Calculated properties

Task: estimate the r²SCAN+rVV10 result for a C atom (bonded to 3 H and N; C-N 1.49 Å; one of 5 alike) of intact adsorbed Al(NMe2)3 on clean CoSi2(111) surface with Si–Co–Si trilayer termination (coverage 0.91 per nm²).
Answer: length of the C–H bond 1.09 Å and vertical distance above the highest heavy atom of the adsorbate-free surface 2.6 Å

Task: estimate the r²SCAN+rVV10 result for a C atom (in C4H8O; bonded to 2 H and 2 C; one of 2 alike) of reacted butanal (turned into C5H11O (with CH3 from the slab, on Si)) on amorphous SiO2 (OSiMe3: 2.1 nm⁻², OH: 2.1 nm⁻²) (coverage 0.69 per nm²) (remark: one small patch, and a learned potential made the glass; the surface is metastable, as it has a lower form; other products may be lower).
Answer: length of the C–H bond 1.10 Å, C–C bond length 1.52 Å and vertical distance above the highest heavy atom of the adsorbate-free surface 0.0 Å

Task: estimate the r²SCAN+rVV10 result for a C atom (in C6H14N; bonded to 3 H and C; one of 4 alike) of the adsorbed product of the step SiH3* → SiH2* + H* (earlier: SiH3(NiPr2) dissociates at its bond to NiPr2) on bare TiN(100) (coverage 0.86 per nm²) (remark: the product may have lower forms).
Answer: length of the C–H bond 1.09 Å, C–C bond length 1.53 Å and vertical distance above the highest heavy atom of the adsorbate-free surface 3.5 Å

Q: What does r²SCAN+rVV10 give for a C atom (in C4H10AlO; bonded to H, O and 2 C) of the adsorbed product of the step O-H* + AlMe2(OiPr) → O-AlMe(OiPr)* + CH4 on hydroxylated monoclinic HfO2(-111), with 2.3 terminal OH, 2.3 bridging OH and 2.3 H2O per nm² (coverage 0.76 per nm²) (remark: the product may have lower forms)?
A: The length of the C–H bond is 1.10 Å, the length of the C–O bond is 1.44 Å, the C–C bond length is 1.52 Å and the vertical distance above the highest heavy atom of the adsorbate-free surface is 1.0 Å.